Calculated properties

DFT-HSE06 gives Na2TiTeO6 (#146) a computed smallest direct gap of 4.51 eV.

DFT-HSE06 gives CuHgAlS3 (Pmm2) a computed smallest direct gap of 0.93 eV, a theoretical density of 5.10 g cm⁻³ and a ΔE vs. competing phases of 52 meV per atom.